First-principles data

DFT-LDA gives MnFe (P4/mmm) (remark: doubtful: it includes the strain energy of another functional's geometry) an energy per atom referenced to the CuPt-type structure of -17.52 meV atom⁻¹.